Computed values

We ran r2SCAN meta-GGA on ZrGeO4 in P4/nbm, tetragonal and found that its calculated energy band gap is 4.12 eV.

When Cs2SrCdSb2 in P-4m2, tetragonal is calculated with DFT (PBEsol), the hole effective mass (harmonic mean over directions) is 0.677 m_e, the isotropic shear modulus μ (Hill approximation) is 9.48 GPa, the E_Hill is 24.36 GPa, the elastic stiffness constant C11 is 36.06 GPa and the elastic stiffness constant C12 is 12.48 GPa.

We ran HSE06 hybrid DFT on LiBi2NbO6 in R3, rhombohedral (R3 ordering, 67% unlike pairs) (remark: doubtful: it includes the strain energy of another functional's geometry) and found that its configurational energy relative to the ordered R3 structure containing 71% unlike pairs is 61.87 meV atom⁻¹.

When Nb3Zr2W3 in Immm (+2.4% shear strain between [100] and [001]) is calculated with r2SCAN meta-GGA, the mean density of states in a window of roughly ±0.2 eV centred on E_F is 0.997 states/eV per atom, the strain energy E_s is 1.651 meV atom⁻¹ and the shear stress is 1.261 GPa.

We ran PET-MAD-S 1.6 (machine-learned potential) on Cs2TeAt6 in I4/mmm, tetragonal and found that its softest optical mode frequency at q = 0 (negative if unstable) is 24.16 1/cm.

We ran r2SCAN meta-GGA on TiWMoCo in Imm2, orthorhombic (in the unit cell of TiNbMoCo) and found that its calculated energy band gap is 0.00 eV.

When SnGe2Br6 in C2/m, monoclinic is calculated with rev-vdW-DF2, the ΔH_f is -0.87 eV/atom.

When LaGa2 in P6/mmm, hexagonal (-3.6% isotropic strain within the (11-20) plane) is calculated with PET-MAD-S 1.6 (machine-learned potential) (remark: without LO-TO splitting), the highest-frequency Γ mode without LO–TO splitting is 244 1/cm.

We ran DFT (PBEsol) on Cs2KGaF6 in Fm-3m, cubic and found that its calculated minimum direct energy gap is 6.304 eV.

We ran r2SCAN meta-GGA on FeRh2Ga3 in P4/mmm and found that its elastic stiffness constant C33 is 338.4 GPa, its elastic stiffness constant C44 is 103.5 GPa, its Hill-averaged Poisson ratio is 0.296, its polycrystalline longitudinal sound velocity is 5.832 km/s, its polycrystalline shear wave velocity is 3.136 km/s and its θ_D^el is 445.0 K.

When Zr12AlGaO2 in R-3, rhombohedral (+0.5% isotropic strain within the (0001) plane) is calculated with SevenNet-l3i5 (machine-learned potential), the strain energy E_s is 0.497 meV atom⁻¹ and the mean in-plane normal stress in the tension-positive convention is 0.768 GPa.

We ran r2SCAN meta-GGA on ordered Ta0.5Nb0.5 in P4/nmm, tetragonal and found that its calculated energy band gap is 0.00 eV.